We ran r2SCAN on zincblende GeSi and found that its volume is 21.4 Å³ per atom.
We ran MS2 on AlCGaO (space group P3m1, #156) (under 15 GPa) and found that its calculated band gap is 0.00 eV.